Computed values

Calculations on the (001) surface plane of TiNbSb (space group P4/nmm) (film thickness 17.6 Å) with PBEsol yield an electronic density of states near the Fermi level (within about 0.2 eV) of 0.862 states/eV per atom.
With optPBE-vdW, we obtain for the (100) surface plane of CrB-type YGe (space group Cmcm) (film thickness 10.6 Å) an electronic density of states near the Fermi level (within about 0.2 eV) of 0.765 states/eV per atom.
With BEEF-vdW, we obtain for the (001) surface of HfFeGe (space group I4/mmm) (13.1 Å film) an electronic density of states near the Fermi level (within about 0.2 eV) of 0.828 states/eV per atom, a spin polarization near the Fermi level of -3.63 % and a highest spin magnetic moment among all atomic sites of 2.049 μB.
With LDA, we obtain for the (10-11) surface of Cu2Sb3 (space group R-3c) (8.4 Å film) an electronic density of states near the Fermi level (within about 0.2 eV) of 0.496 states/eV per atom.
Calculations on a (001)-oriented film of CuSn2 (thickness ~12 Å, In replacing the outermost Sn atoms) with LDA yield an electronic density of states near the Fermi level (within about 0.2 eV) of 0.495 states/eV per atom.
In experiments on Fe (γ (fcc)), the ordered moment is 0.7 μB (for Fe, precipitates in fcc copper, 1.5-4.6 K, neutron diffraction). With PBEsol+SOC, we obtain for Fe (space group P6/mmm) an electronic density of states near the Fermi level (within about 0.2 eV) of 1.758 states/eV per atom and a highest spin magnetic moment among all atomic sites of 0.014 μB.
Calculations on the (001) surface plane of Ag3Te2 (space group P-42_1m) (film thickness 20.5 Å) with r2SCAN yield an electronic density of states near the Fermi level (within about 0.2 eV) of 0.708 states/eV per atom.
Calculations on the (110) surface plane of Sr3MgIn2 (space group P4/mmm) (film thickness 11.5 Å) with PBEsol (remark: doubtful) yield an electronic density of states near the Fermi level (within about 0.2 eV) of 0.784 states/eV per atom.